| Compound | System | Method | Remark | Area-normalised count of contacts from film nitrogen to electrode nickel [per nm²] | Minimum distance between N in the film and Ni in the electrode [Å] | Average length of interfacial contacts between N atoms of the film and Ni atoms of the electrode [Å] | Area-normalised count of contacts from film aluminum to electrode nickel [per nm²] | Minimum distance between Al in the film and Ni in the electrode [Å] | Average length of interfacial contacts between Al atoms of the film and Ni atoms of the electrode [Å] |
|---|---|---|---|---|---|---|---|---|---|
| wurtzite-phase Al<sub>0.67</sub>Sc<sub>0.33</sub>N(0001) layer between two nickel (111) contacts held at the same potential | 8 cation planes thick, ordered alloy with zigzag chains of the rarer cation, fcc Ni strained to fit the film, abrupt single-domain model, at the interface that the polarization points toward | r2SCAN+rVV10 | not checked against measurements | 1.2 | 2.31 | 2.31 | 16.9 | 2.47 | 2.65 |